Calculated properties

According to rev-vdW-DF2, a 2D sheet of MoReS<sub>4</sub> (Pmma) (thickness of 2 layers) has a DOS within ~0.2 eV of E<sub>F</sub> of 0.497 states/eV per atom.

According to PBEsol+SOC, a slab cut parallel to the (0001) plane of Pb (thickness ≈ 12 Å, Cd substituted for the outermost Pb) has a DOS within ~0.2 eV of E<sub>F</sub> of 0.424 states/eV per atom.

At the PBE level, a (010) film of W2GeSi3 (about 12 Å thick ({110} on the underlying tetragonal axes), with Pt for the outermost Ge) shows a DOS within ~0.2 eV of E<sub>F</sub> of 0.468 states/eV per atom.

According to RPBE, the (100) surface of PtNiSi2 (Pmn21) (5.3 Å film) has a DOS within ~0.2 eV of E<sub>F</sub> of 0.471 states/eV per atom.

According to PBEsol+D3(BJ), the (001) surface of AuBe (P213) (4.7 Å film) (remark: doubtful) has a DOS within ~0.2 eV of E<sub>F</sub> of 0.271 states/eV per atom.

At the PBEsol level, Si<sub>4</sub>C<sub>3</sub>Ge (Cm) shows a DOS within ~0.2 eV of E<sub>F</sub> of 0.150 states/eV per atom.

According to PW91, a tetragonal WSi<sub>2</sub>(1 1 0) slab (t<sub>film</sub> = 9.1 Å) has a DOS within ~0.2 eV of E<sub>F</sub> of 0.499 states/eV per atom.

At the PBEsol level, a β-MoNi<sub>4</sub>(1 1 0) slab (t<sub>film</sub> = 12.2 Å) shows a DOS within ~0.2 eV of E<sub>F</sub> of 1.174 states/eV per atom.